r2SCAN with HSE06 band edges predicts that Hf3Nb on amorphous SiO2 (remark: a learned potential made the glass; doubtful) has a p-type Schottky barrier of 5.49 eV. r2SCAN+rVV10 gives RuAs₂(010) (Pnnm) on BiAlO₃(11-20) (R3c) a minimum distance across the interface d_min of 2.21 Å. r2SCAN+rVV10 with HSE06 band edges predicts that Gd₂Ti₂O₇(110) (Fd-3m) covered by SmRh(110) (Pm-3m) (remark: this method failed a lab check: a barrier's change between two metals on one substrate; 4f levels left out) has an n-type Schottky barrier of 0.60 eV and a p-type Schottky barrier of 3.89 eV. r2SCAN+rVV10 gives Ga₂O₃(100) (C2/m) on Li₃TaO₄(001) (C2/c) a work of separation per unit area of 1.84 J m-2, a minimum distance across the interface d_min of 1.94 Å and an interface dipole (ID) of 0.55 eV. r2SCAN+rVV10 gives NbIr₃(100) (Pm-3m) on Ca₂Si(001) (Pnma) a minimum distance across the interface d_min of 2.34 Å and an interface dipole (ID) of 2.24 eV. r2SCAN+rVV10 gives CuAu(101) on BN(0001) (layered boron nitride structure) a vertical distance across the interface of 3.24 Å. r2SCAN+rVV10 predicts that AlAs(111)A (F-43m) with a CdS(111)B (F-43m) overlayer, coincidence cell 3 (remark: not checked against measurements) has a valence-band offset (CdS minus AlAs) of -0.68 eV and a conduction-band offset (CdS minus AlAs) of -0.84 eV. HSE06 with spin–orbit coupling predicts that the interface of Ge with Ge₀.₇₁₈₇₅Si₀.₂₈₁₂₅ on Si₀.₂₅Ge₀.₇₅(110) has a conduction-band offset (Ge0.71875Si0.28125 minus Ge) of 0.019 eV, a valence-band offset (Ge minus Ge0.71875Si0.28125) of 0.283 eV, a theoretical band gap Eg of Ge of 0.646 eV and a theoretical band gap Eg of Ge0.71875Si0.28125 of 0.948 eV. r2SCAN+rVV10 gives monolayer InSe contacted by Re(10-10) (remark: the sheet didn't stay whole) a Wad (unrelaxed) of 3.772 J m-2, an out-of-plane spacing between the 2D layer and the electrode of 1.906 Å, a contact work function of 4.812 eV and a VL shift on addition of the two-dimensional layer of 0.335 eV. r2SCAN+rVV10 gives TbHg(110) (Pm-3m) on RuSi(110) (P2₁3) (remark: this method failed a lab check: work of separation) a work of separation per unit area of 3.11 J m-2. r2SCAN+rVV10 gives NbAs(103) (I4₁md) on WC(10-10) (P-6m2) a work of separation per unit area of 2.43 J m-2, a minimum distance across the interface d_min of 1.91 Å and a work function of NbAs minus that of WC of -0.55 eV. r2SCAN+rVV10 predicts that Ti(10-10) (P6₃/mmc) on SrN₆(001) (Fddd) has a minimum distance across the interface d_min of 1.86 Å and an interface dipole (ID) of 1.06 eV. r2SCAN+rVV10 gives Y₂BiO₂(103) (I4/mmm) on KYS₂(10-14) (R-3m) a minimum distance across the interface d_min of 2.20 Å and an interface dipole (ID) of 1.05 eV. r2SCAN+rVV10 with HSE06 band edges predicts that Fm-3m PbS(111) on R-3m YOF(0001) has a valence-band offset (PbS minus YOF) of 3.50 eV. r2SCAN+rVV10 gives Nb(100) (Im-3m) on Zr₃GeO₈(001) (I-42m) (remark: this method failed a lab check: work of separation) a work of separation per unit area of 3.22 J m-2. HSE06 with spin–orbit coupling predicts that the interface of In₀.₇₅Ga₀.₂₅As₀.₅Sb₀.₅ with Ga₀.₁₈₇₅Al₀.₈₁₂₅Sb on InAs(001) has a conduction-band offset (Ga0.1875Al0.8125Sb minus In0.75Ga0.25As0.5Sb0.5) of 1.016 eV, a valence-band offset (In0.75Ga0.25As0.5Sb0.5 minus Ga0.1875Al0.8125Sb) of 0.163 eV, a theoretical band gap Eg of In₀.₇₅Ga₀.₂₅As₀.₅Sb₀.₅ of 0.156 eV and a theoretical band gap Eg of Ga0.1875Al0.8125Sb of 1.335 eV. r2SCAN+rVV10 gives Pb₃O₄(110) (Pbam) on HfO₂(101) (P4₂/nmc) a work of separation per unit area of 0.74 J m-2, a minimum distance across the interface d_min of 2.04 Å and an interface dipole (ID) of -1.17 eV. r2SCAN+rVV10 gives Al₄C₃(0001) (R-3m) on AgBr(100) (Fm-3m) a work of separation per unit area of 0.65 J m-2, a minimum distance across the interface d_min of 2.44 Å and an interface dipole (ID) of -1.06 eV. r2SCAN+rVV10 predicts that NdSb(100) (Fm-3m) on MoS₂(0001) (R3m) (remark: this method failed a lab check: work of separation) has a work of separation per unit area of 0.46 J m-2. r2SCAN+rVV10 gives BaMoO₄(001) (I4₁/a) on ScF₃(100) (Pm-3m) a work of separation per unit area of 1.05 J m-2, a minimum distance across the interface d_min of 2.09 Å and an interface dipole (ID) of -1.59 eV. r2SCAN+rVV10 with HSE06 band edges predicts that Si₃Ge(110) (P-4m2) [diamond structure (100)] with a Ca₃Ti₂O₇(100) (Cmc2₁) overlayer has a valence-band offset (Ca₃Ti₂O₇ minus Si₃Ge) of -3.74 eV and a conduction-band offset (Ca₃Ti₂O₇ minus Si₃Ge) of -0.53 eV. r2SCAN+rVV10 predicts that I-4 Ni3P(110) on P4/nmm LaOCl(001) (remark: this method failed a lab check: work of separation) has a work of separation per unit area of 0.50 J m-2. r2SCAN+rVV10 gives a Pt(111)/ZrSiO₄(101) stack (remark: this method failed a lab check: a work of adhesion's change between two substrates) an interface separation energy of 1.14 J m-2, an adhesion work (no more than twice the surface energy of the metal) of 1.14 J m-2 and a contact angle θ of 117 deg. r2SCAN with HSE06 band edges predicts that ScGe on c-BN(001) (remark: this method failed its lab check) has an n-type Schottky barrier of 3.54 eV and a p-type Schottky barrier of 2.24 eV. r2SCAN with HSE06 band edges predicts that the amorphous SiO₂/Lu₃Hf interface (remark: a learned potential made the glass; doubtful) has a p-type Schottky barrier of 5.916 eV. r2SCAN+rVV10 with HSE06 band edges gives BaMgF₄(010) (Cmc2₁) with an AgAlO₂(10-10) (P6₃/mmc) overlayer a valence-band offset (AgAlO₂ minus BaMgF₄) of 4.61 eV and a conduction-band offset (AgAlO₂ minus BaMgF₄) of -1.97 eV. r2SCAN+rVV10 with HSE06 band edges predicts that SrO(100) (Fm-3m) with a SrBi₂Ta₂O₉(100) (Cmc2₁) overlayer has a valence-band offset (SrBi₂Ta₂O₉ minus SrO) of -0.44 eV and a conduction-band offset (SrBi₂Ta₂O₉ minus SrO) of -1.48 eV. r2SCAN+rVV10 gives Y₂Ge₂O₇(100) (P4₃2₁2) on Y₂SiO₅(10-1) (C2/c) a work of separation per unit area of 1.68 J m-2, a minimum distance across the interface d_min of 1.90 Å and an interface dipole (ID) of 1.14 eV. r2SCAN+rVV10 gives CaSnO₃(01-12) (R-3) on Nb₂Se₉(010) (P-1) a work of separation per unit area of 0.73 J m-2, a minimum distance across the interface d_min of 1.88 Å and an interface dipole (ID) of -1.08 eV. r²SCAN gives ZrAl₃ in contact with AlN(000-1) an interfacial energy σ of 1.96 J m-2. r²SCAN predicts that amorphous Zn₀.₇Zr₀.₃O₀.₇₉N₀.₃₄/GaN (remark: a learned potential made the glass) has a density of the insulating layer of 5.260 g/cm³ and a high-frequency dielectric constant of the insulator of 4.838. r2SCAN+rVV10 with HSE06 band edges predicts that F-43m CdSe(110) on I41/amd TiO2(101) has a valence-band offset (CdSe minus TiO₂) of 2.37 eV and a conduction-band offset (CdSe minus TiO₂) of 0.17 eV.